Calculated properties

Formula  Symmetry  System  Functional  Remark  Result
substitutional As at a top-layer Al site of the Al/Ni-terminated NiAl(110) surface  -  -  r2SCAN+rVV10 on rescaled rev-vdW-DF2 geometries  the same calculation in rev-vdW-DF2 missed its lab check on pure metals  formation energy of substitutional As at the Al site relative to AsH$_3$(g) − 3/2 H$_2$(g) and Al(s) -0.43 eV; E$_{seg}$ (vs. equivalent site 4.2 Å deep, negative when this site is preferred) -1.62 eV
α-quartz SiO2  P3221  Cr on Si's site, charge 0, spin 1, about C2 symmetry, nucleus: O with 2 Si at 1.61 Å, 4.04 Å from the atom with the most spin, mean of 2 alike  PBEsol on HSE06 geometries  -  Fermi contact hyperfine coupling a$_{iso}$ of ¹⁷O -0.95 MHz; axial component of the ¹⁷O hyperfine tensor, (A∥ − A$_{iso}$)/2 -0.24 MHz; quadrupolar coupling constant χ of oxygen-17 -5.03 MHz; Voronoi atomic spin population ρ 0.001 electrons
amorphous oxide with a metal composition of In:Ga:Zn = 1:3:2  -  H atom (neighbours Ga at 1.60 Å (which has 3 O), Zn at 1.85 Å (3 O); nearest O at 2.64 and 2.65 Å) at an O vacancy holding two H (charge +1; as one H on metal and a hydroxyl; the missing O was bonded to 2 Ga and 2 Zn; nearest metals Zn at 1.7 Å, Ga at 1.9 Å, Ga at 2.3 Å, Zn at 2.5 Å and Ga at 3.4 Å)  r²SCAN  not checked against measurements; a learned potential made the glass; it may ionize in a larger cell; this form is never the stable one in HSE06  Fermi contact term of the ¹H hyperfine interaction 45.5 MHz; principal value of A(¹H) with the smallest magnitude 37.4 MHz; intermediate-magnitude principal value of the ¹H hyperfine tensor 38.5 MHz; largest-magnitude principal value of the ¹H hyperfine tensor 60.5 MHz
ZnGaInO$_4$  P2/m, #10  S-on-O substitution, ordered cation arrangement, at the O site with 2 Ga and 2 Zn nearest neighbours, mean distance 1.99 Å, net magnetization 1 μB in charge state +3 and 0 μB in charge state +2, metastable structure in charge state +3  r²SCAN  one charge is never the lowest (negative U); an unsure charge correction; one charge would lose its carrier to a band; such energies were too low in their lab check  vertical emission energy for radiative capture of an electron by the defect in charge state +3 1.59 eV; E$_{opt}$ (vertical), hole photoionization to the valence band from charge +3 0.20 eV
Si0.5Ge0.5(100)-(2×1), with one H on each dimer atom  -  etch step (*Ge)(*GeH)(*Si)SiH + HF(g) + H2O(g) → (*Ge)(*GeH)(*Si)SiF + H2(g) + H2O(g) (HF replacing H, with H2O as the proton's relay), at a site where one Si atom starts bonded to H at 1.49, Si at 2.36, Ge at 2.40, Ge at 2.45 Å, 1.22 nm² cell  rev-vdW-DF2//r2SCAN+rVV10  r2SCAN+rVV10 missed its lab check on barriers; one random arrangement of the alloy  forward activation barrier starting from the adsorbed reactant 0.93 eV; TS energy relative to separated reactants 0.26 eV; barrier for the reverse step, starting from the adsorbed products 1.60 eV; overall energy barrier, desorption included (largest energy rise from any state to any later state) 0.93 eV
gaseous InBr3(PMe3)⁺  -  doublet, in loosely held pieces, cation of: tribromo(trimethylphosphine)indium  ωB97X-D3(BJ)  -  zero-point vibrational energy 3.174 eV
a single Rh adatom at an A step (with a square microfacet), with Ag in every second site of its edge, of Rh(111)  -  -  transition-state theory on RPBE with PBEsol's prefactor  the same calculation in r2SCAN+rVV10 missed its lab check on barriers; the adatom is metastable, as it's lower once it enters or rearranges the surface; the added element's arrangement is assumed; the prefactor is assumed, and may be tenfold off  Γ$_{ex}$ per path for step descent at 25 °C 2.3e+06 s⁻¹; Γ$_{ex}$ per path for step descent at 100 °C 3.7e+07 s⁻¹; Γ$_{ex}$ per path for step descent at 250 °C 8.9e+08 s⁻¹; Γ$_{ex}$ per path for step descent at 400 °C 5.2e+09 s⁻¹
AlH(CH$_3$)$_2$* → Al(CH$_3$)$_2$* + H* on Al/Rh-terminated RhAl(110)  -  -  rev-vdW-DF2  -  stretched Al-H bond length in the TS geometry (bond breaking) 2.67 Å; imaginary frequency of the transition state (magnitude, rigid slab) 327 cm-1; net adsorbate charge at the transition state from Bader analysis 0.32 e; ΔE$_{ZPE}$‡ for the forward reaction -0.05 eV
zinc-blende AlSb  -  -  GGA-PBEsol  -  direction-independent on-site spring constant k of antimony 8.7 eV/Å²
carbon outdiffusion at the niobium (110) surface  -  areal density 1.6 C atoms/nm², from the strongest binding site no more than 2.15 Å below the surface to the strongest one on it  BEEF-vdW + harmonic transition-state theory on rescaled rev-vdW-DF2 geometries and vibrations  -  log10 k (k in s⁻¹) at 200 °C 1.3; log10 k (k in s⁻¹) at 300 °C 3.4; log10 k (k in s⁻¹) at 400 °C 4.9
antiparallel SnSe$_2$ bilayer undergoing an interlayer translation from the AbC AcB to the AbC BaC registry  -  under a normal load of 8 GPa, stacking sequence read from the bottom, uppercase = anion  rev-vdW-DF2  the same calculation in r2SCAN+rVV10 missed its lab check; sensitive to the choice of valence shells  Frenkel–Kontorova width of a shear-type domain wall 1.53 nm
thermal ALD of Mo on Mo(110) from MoBr4, then (CH3)2NNH2  -  doses: 10 Pa for 2 s then 100 Pa for 10 s, with 5 s purges  a mean-field microkinetic model on RPBE//rev-vdW-DF2 (worse than guessing on published processes)  this model missed its lab check; no growth of Mo; that may be false, as this functional puts deposition too far uphill  net Mo gain per ALD cycle at a substrate temperature of 100 °C 0.00 atoms/nm²; net Mo gain per ALD cycle at a substrate temperature of 200 °C 0.00 atoms/nm²; net Mo gain per ALD cycle at a substrate temperature of 300 °C 0.00 atoms/nm²
indium gallium oxide (amorphous, 2 In per 1 Ga)  -  O atom (of a hydroxyl; neighbours In at 2.19 Å (which has 6 O), In at 2.23 Å (6 O), In at 2.40 Å (5 O); H at 0.980 Å; 0.98 Å from the defect) at interstitial H (charge +1; as a hydroxyl; nearest metals In at 2.6 Å, In at 2.6 Å, In at 2.9 Å, In at 3.2 Å and Ga at 3.4 Å)  r2SCAN ΔSCF  a learned potential made the glass; without the cell's charged background, about 0.2 eV higher per unit of positive charge  ΔE$_B$(O 1s) with respect to the pristine-film O average 1.67 eV
LaNiO$_3$(001)/Pca2_1-Hf$_{0.5}$Zr$_{0.5}$O$_2$(001)/LaNiO$_3$(001) heterostructure in short circuit with NiO$_2$ electrode termination at both interfaces  -  8 cation planes thick, ordered alloy, cubic perovskite LaNiO3 strained to fit the film, abrupt single-domain model, polarization counted from cubic fluorite, planes counted from the interface that the polarization points away from  r2SCAN+rVV10  not checked against measurements; the electrode is strained by up to 6.2%; an electrode reconstructed  plane-resolved DOS at E = E$_F$ in cation plane no. 1 0.017 per eV per cation; plane-resolved DOS at E = E$_F$ in cation plane no. 2 0.0082 per eV per cation; plane-resolved DOS at E = E$_F$ in cation plane no. 3 0.0048 per eV per cation; plane-resolved DOS at E = E$_F$ in cation plane no. 4 0.0013 per eV per cation; plane-resolved DOS at E = E$_F$ in cation plane no. 5 0.00067 per eV per cation; plane-resolved DOS at E = E$_F$ in cation plane no. 6 0.00056 per eV per cation
magnesium- and titanium-codoped wurtzite AlN, with 4.17% and 4.17% of cation sites occupied, respectively  -  no applied stress, one SQS realization with cell contents Al$_{44}$Mg$_2$Ti$_2$N$_{48}$  GGA-PBEsol  the same calculation in r2SCAN+rVV10 missed its lab check  high-frequency relative permittivity ε$_∞$ perpendicular to c 4.74; high-frequency dielectric constant parallel to the c axis 5.02
gas-phase reaction [WCl5]2 → 2 WCl5  -  -  a collision-limit estimate on ωB97M-V//PBE0-D3(BJ)  not checked against measurements; a ground state's spin is unsure; spin-orbit coupling is treated only roughly  log10(k∞,max/s⁻¹) at 200 °C 11.7; log10(k∞,max/s⁻¹) at 300 °C 13.0
amorphous In-Ga-Zn oxide (In:Ga:Zn = 2:1:3)  -  In atom (bonded to 6 O; 3.07 Å from the defect) at interstitial H (charge -1; as H on metal; nearest metals Zn at 1.6 Å, Zn at 1.9 Å, Zn at 2.8 Å, Zn at 3.0 Å and In at 3.1 Å)  r²SCAN  such values missed their lab check, which had only other elements; a learned potential made the glass; the structure isn't a minimum in HSE06; usually not the lowest form at this charge  ¹¹⁵In nuclear quadrupole coupling constant (C_Q) -239 MHz; quadrupole asymmetry parameter η 0.78
HfO2  Pca21  Pd migration by the interstitial mechanism, path: the lowest for long-range travel along one line, charge +2  r²SCAN  a rival form or path lies close; not checked against measurements  lowest eigenvalue of the saddle-point elastic dipole tensor relative to the orientation-averaged ground state (positive for lattice expansion) -7.2 eV; middle eigenvalue of ΔP = P$_{saddle}$ − ⟨P$_{ground}$ state⟩, with ⟨ ⟩ the average over orientations (positive for lattice expansion) 5.6 eV; max. principal value of the migration dipole tensor, transition state minus orientational average of the ground state (> 0 for expansion) 24.8 eV
In2O3 (Ia-3) with Hf on 3.12% of the In sites (9.5×10²⁰ cm⁻³)  -  periodic array of neutral dopants, site beside 6 O, at the undoped r2SCAN lattice, site symmetry 2, no spin-orbit coupling  TASK on r2SCAN geometries  not checked against measurements; another form is close in energy, and other methods may prefer it  doping-induced valence band edge shift (aligned at the host cores) -0.052 eV; VBM spectral weight 94 %; Hf contribution to the valence band maximum 0.1 %; shift of the conduction band minimum on doping, referenced to the host atomic cores -0.003 eV; spectral weight retained by the conduction band edge 99 %; Hf-projected weight of the conduction-band edge 0.7 %
WO2Cl2 adsorbed on bare Cu(111)  -  coverage 1.14 per nm², intact  vdW-DF2  the same calculation in r2SCAN+rVV10 missed its lab check; at best metastable, as a reacted form is lower in r2SCAN+rVV10  adsorption energy, defined as E(adsorbate/surface) − E(surface) − E(free adsorbate) -0.45 eV
the transition state of the gas-phase silylation SiH3N(CH3)2 + SiH4 → CH3N(CH3)SiH2SiH3 + H2  -  singlet path  ωB97X-D3(BJ)  -  Si-H distance (shorter breaking bond) 1.68 Å; Si-H Mayer bond order (shorter breaking bond) 0.51; Si-H distance (longer breaking bond) 1.84 Å; Si-H Mayer bond order (longer breaking bond) 0.34; silicon–silicon separation in the developing bond 2.53 Å; Mayer bond order of the nascent Si–Si bond 0.62
monoclinic (P21/c) HfO2 with In on 6.25% of the cation sites and Nb on 6.25% of the cation sites  -  stress-free, one quasi-random Hf28In2Nb2O64 cell  GGA-PBEsol  not checked against measurements  mean electronic dielectric constant 5.08
CH$_2$CCH$_2$* on Co(0001)  -  -  r2SCAN+rVV10//rev-vdW-DF2  the same calculation in rev-vdW-DF2 missed its lab check on binding energies; the program warned about an electronic state  harmonic Gibbs free energy of adsorption at 10 Pa and 200 °C -0.56 eV; harmonic Gibbs free energy of adsorption at 10 Pa and 300 °C -0.30 eV; harmonic Gibbs free energy of adsorption at 10 Pa and 400 °C -0.04 eV
Si(100)-(2×1) slab fully H-capped at the dimers, one H per dimer atom  -  etch step (*Si)2(*SiH)SiH + H2O(g) + H2O(g) → (*Si)2SiH(OH) + *SiH2 + H2O(g) (H2O breaking the Si-Si dimer bond, with a second H2O as the proton's relay), in-plane supercell area: 1.18 nm2  r2SCAN+rVV10  not checked against measurements  pre-reaction coadsorption energy of both molecules, negative when bound -0.57 eV; reaction energy from the separated reactants to the separated products -0.79 eV; best-site net reaction energy including product desorption, relative to the separated reactants -0.84 eV; ΔE from separated reactants to adsorbed products, prior to desorption -1.11 eV; desorption energy of the product molecule 0.32 eV
Si–N scission by HF(aq) at Si(NH$_2$)$_2$-NH in cyclo-Si(NH$_2$)$_2$NH(SiH$_2$NH)$_2$ (Si3N4 cluster model)  -  explicit solvation by 3 further H2O, 1 mol dm⁻³ etchant, by an associative mechanism  r2SCAN-D4/SMD//B3LYP-D4  this method missed its lab check; probably overstates the barrier, as another protonated group would leave first; ωB97M-V's Si-N barriers are far below those from measured etch rates  Gibbs free energy of activation ΔG‡ at 25 °C for the greatest climb from the reactants or any previously reached minimum 37.6 kJ/mol; per-bond log10 TST rate (rate in s⁻¹) for 1 M etchant at T = 25 °C 6.2
surface reaction RuH(PF$_3$)_ads → RuH_ads + PF$_3$_ads on RuAl(100), Al termination  -  -  r2SCAN+rVV10//rev-vdW-DF2  the same calculation in rev-vdW-DF2 missed its lab check  energy barrier for the surface reaction from the adsorbed initial state 1.97 eV
gaseous TaF3  -  N$_2$ bath gas at 100 Pa, reactant at 10 Pa  unimolecular rate theory on ωB97M(2)//PBE0-D3(BJ)  the same calculation in ωB97M-V missed its lab check on main-group rates; the fastest channel needs a change of spin, so may be far slower; a ground state's spin is unsure  lg(k$_{upper}$ / s⁻¹) at 100 °C, one-step unimolecular decomposition, sum over channels -72.6; lg(k$_{upper}$ / s⁻¹) at 200 °C, one-step unimolecular decomposition, sum over channels -54.4; lg(k$_{upper}$ / s⁻¹) at 300 °C, one-step unimolecular decomposition, sum over channels -42.6; lg(k$_{upper}$ / s⁻¹) at 400 °C, one-step unimolecular decomposition, sum over channels -34.4
non-crystalline ZrO$_2$  -  reaction Zr-O + H2O → Zr-OH + H-O of one molecule with one Zr-O bond, for one representative 2.02 Å Zr–O bond, attacked Zr coordinated by 7 O, leaving O by 3 Zr, at 107° and 145° to the breaking bond  transition-state theory on r2SCAN+rVV10  not checked against measurements; a learned potential made the glass; other bonds change too; may be several orders of magnitude too high; the search is unsure in glasses with a metal; rough, as the saddle's unstable mode wasn't resolved; the attacked bond doesn't fully break; no tunnelling or back reaction  log₁₀ of the pseudo-first-order rate constant per bond in s⁻¹, in equilibrium with gas at 1 bar and 25 °C -18.8
indium gallium oxide (amorphous, 1 In per 2 Ga)  -  Ga atom (bonded to 5 O; to 4 O without the defect; 3.44 Å from the defect) at an O vacancy holding one H (charge +1; as H on metal; the missing O was bonded to 2 In and 2 Ga; nearest metals Ga at 1.8 Å, Ga at 2.2 Å, In at 2.3 Å, In at 2.7 Å and Ga at 3.5 Å)  HSE06 on r2SCAN geometries  such values missed their lab check; a learned potential made the glass; includes a lasting rearrangement of the glass  ⁷¹Ga C_Q -19.2 MHz
gas-phase reaction cyclo[CH(SiH3)CHCHCHCH] → cyclo[C(SiH3)CHCHCHCH] + H  -  -  ωB97M(2)//PBE0-D3(BJ)  not checked against measurements  ΔH$_{rxn}$ at 298 K 353.7 kJ/mol
isolated neutral Ne–Xe diatomic system  -  lowest electronic state found, relative to the separated-atom limit  scalar-relativistic CCSD(T)  the same calculation in r2SCAN missed its lab check on noble gases' repulsion below 80 eV  pair potential V(r) at r = 0.2 Å 9633.3 eV; pair potential V(r) at r = 0.25 Å 5940.0 eV; pair potential V(r) at r = 0.3 Å 3945.1 eV; pair potential V(r) at r = 0.35 Å 2757.7 eV; pair potential V(r) at r = 0.4 Å 1967.5 eV; pair potential V(r) at r = 0.5 Å 1052.9 eV
In(NMe2)3 adsorbed on bare wurtzite ZnO(10-10)  -  undissociated, 0.54 molecules/nm²  r2SCAN+rVV10  not checked against measurements; counts from the monomer, though the vapour can be largely dimers  adsorption energy, defined as E(adsorbate/surface) − E(surface) − E(free adsorbate) -4.50 eV